Computed values

Au4In3Sn2Sb (P3m1), neutral Au vacancy (next to 1 Au, 4 In and 3 Sn), 30-atom cell, from the pure elements by MACE-MPA-0 (machine-learned potential) → E_f 0.9 eV
In₅AlAs₂Sb₄ (Pmm2, #25), neutral indium vacancy (site 5 of 5), 24-atom cell, from the pure elements by DFT-PBEsol (remark: doubtful) → E_f 0.2 eV
Rh4CuZn3 (I4/mmm), neutral Zn vacancy (site 2 of 2), 32-atom cell, from the pure elements by PET-OMAD-S (machine-learned potential) → E_f 2.8 eV
CdHg₂S₂Se (C2, #5), neutral sulfur vacancy, 24-atom cell, from the pure elements by vdW-DF-cx (remark: doubtful: it includes the strain energy of another functional's geometry) → E_f 1.8 eV
Zr₄GaN₃ (P6₃/mmc, #194), neutral gallium vacancy, 48-atom cell, from the pure elements by r2SCAN+rVV10 (remark: doubtful: it includes the strain energy of another functional's geometry) → E_f 3.2 eV
CrOF₃ (P4₁, #76), neutral fluorine vacancy (site 2 of 3), 40-atom cell, from the pure elements by DFT (LDA) (remark: doubtful: it includes the strain energy of another functional's geometry) → E_f 3.7 eV
RbTaSBr₄ (C2, #5), neutral bromine vacancy (3-fold site), 28-atom cell, from the pure elements by r2SCAN+D3(BJ) → E_f 3.0 eV
ThCr2Si2-type BaRu₂As₂, neutral ruthenium vacancy, 25-atom cell, from the pure elements by PET-MAD-S 1.6 (machine-learned potential) → E_f 1.0 eV
NbPtS₃Se (Pm, #6), neutral platinum vacancy, 24-atom cell, from the pure elements by PET-OMAD-S (machine-learned potential) (remark: doubtful: it includes the strain energy of another functional's geometry) → E_f 1.6 eV
PtAu₄Ag (Cmmm, #65), neutral platinum vacancy, 36-atom cell, from the pure elements by PET-OMAD-S (machine-learned potential) → E_f 0.6 eV
Ta₃Mo₃C₄ (P4mm, #99), neutral tantalum vacancy (site 2 of 3), 40-atom cell, from the pure elements by r2SCAN+SOC → E_f 4.0 eV
Ru₂InSn (P4/mmm, #123), neutral tin vacancy, 32-atom cell, from the pure elements by SG4 (remark: doubtful: it includes the strain energy of another functional's geometry) → E_f 3.9 eV